Computed values

the aqueous cleavage of the Hf-O bond of Hf(OH)3-OTi(OH)3 (a cluster model of doped or mixed HfO2) by H2O2 (keeping its O-O bond), 3 further explicit waters, etchant at 1 mol/L, a path on which the metal first binds the new group; ωB97M-V/SMD//B3LYP-D4 (remark: this method missed its lab check; includes the metal's uptake of water; the metal may hold too few waters; forms with a further bridge, which can be much lower, were left out); E_rel(Int3) vs. separated reactants, bond unbroken, new non-aqua group on the metal -134.1 kJ mol⁻¹; electronic energy of the fourth transition state (Hf–O bond breaking) with respect to the isolated reactants -87.0 kJ mol⁻¹; electronic energy ΔE of the product complex referenced to the free reactants -117.4 kJ mol⁻¹
aqueous reaction Si(NH2)(OH)2-NHSiH3 + HF + H3PO4 (Si–N cleavage, silicon nitride cluster model), associative mechanism, 3 additional explicit waters, preformed etchant complex at 1 mol/L; ωB97M-V/SMD//B3LYP-D4 (remark: this method missed its lab check); third-intermediate (adduct) electronic energy relative to the reactants at infinite separation -159.6 kJ mol⁻¹; electronic energy of TS4 relative to separated reactants, 3 H transfers -102.8 kJ mol⁻¹; electronic energy of the adduct formed as the fourth intermediate, taking the reactants at infinite separation as zero -106.5 kJ mol⁻¹; electronic energy of the fifth transition state (Si–O bond breaking) relative to the isolated reactants -91.1 kJ mol⁻¹; electronic energy of INT5 (adduct) relative to the isolated reactants -146.1 kJ mol⁻¹; electronic energy ΔE of the product complex referenced to the free reactants -174.0 kJ mol⁻¹
acid hydrolysis of the Ge–O bond in the GeO2 cluster model Ge(OH)3-OGe(OH)3 by aqueous H3O⁺, associative pathway, 6 additional explicit waters, etchant concentration 1 mol/L; ωB97M-V/SMD//B3LYP-D4 (remark: this method missed its lab check; probably too high, as the hydronium must stay beside the bond); third-intermediate (adduct) electronic energy relative to the reactants at infinite separation -46.5 kJ mol⁻¹; electronic energy of the fourth transition state (Ge–O bond breaking) with respect to the isolated reactants -36.9 kJ mol⁻¹; electronic energy ΔE of the product complex referenced to the free reactants -58.9 kJ mol⁻¹
aqueous-phase reaction of F⁻ with the titanium silicate model cluster SiF3–OTi(OH)3 that breaks the Si–O bond, associative pathway, 3 additional explicit waters, etchant concentration 1 mol/L; ωB97M-V/SMD//B3LYP-D4 (remark: this method missed its lab check; includes the metal's uptake of water; the metal may hold too few waters; forms with a further bridge, which can be much lower, were left out); third-intermediate (adduct) electronic energy relative to the reactants at infinite separation -118.4 kJ mol⁻¹; electronic energy of the fourth transition state (Si–O bond breaking) with respect to the isolated reactants -78.8 kJ mol⁻¹; electronic energy ΔE of the product complex referenced to the free reactants -97.2 kJ mol⁻¹
hydrolytic Si–N scission mediated by aqueous NH3 in a Si(NHSiH3)2(NH2)-NHSiH3 cluster representing silicon nitride, associative pathway, 3 additional explicit waters, etchant concentration 1 mol/L; ωB97M-V/SMD//B3LYP-D4 (remark: this method missed its lab check); third-intermediate (adduct) electronic energy relative to the reactants at infinite separation -11.7 kJ mol⁻¹; electronic energy of the fourth transition state (hydrogen transfer) relative to the isolated reactants -5.8 kJ mol⁻¹; electronic energy of the adduct formed as the fourth intermediate, taking the reactants at infinite separation as zero -32.1 kJ mol⁻¹; electronic energy of the fifth transition state (Si–N bond breaking) relative to the isolated reactants -29.0 kJ mol⁻¹; electronic energy ΔE of the product complex referenced to the free reactants -93.6 kJ mol⁻¹